DFT results

At the RPBE-D3//r2SCAN+rVV10 level, SiMe2(NMe2)2 adsorbed on bare AlN(10-10) (molecular adsorption, coverage 1.08 nm⁻²) (remark: not checked against measurements; at best metastable, as a reacted form is lower in r2SCAN+rVV10) shows an E_ads (negative for stable adsorption) of -2.39 eV.